Simulation summary

Task: estimate the r²SCAN molecular dynamics result for the recoil ejection of SiH2 from the surface of Si(100)-(2×1), with one H on each dimer atom, then modified (added HCl: 0.8 per nm²) (kick along the outward normal to the group SiH2 as a whole, which has 2 Si-Si bonds to the surface and whose Si lies 1.78 Å below the highest atom, 1.18 nm² cell at 0 K, one trajectory after a recoil of 6.438 eV).
Answer: net potential-energy increase ΔEp after 8.47 fs 0.90 eV, net potential-energy increase ΔEp after 18.21 fs 2.54 eV, net potential-energy increase ΔEp after 29.14 fs 3.91 eV, net potential-energy increase ΔEp after 47.27 fs 5.30 eV, net potential-energy increase ΔEp after 87.03 fs 5.41 eV and net potential-energy increase ΔEp after 157.49 fs 5.24 eV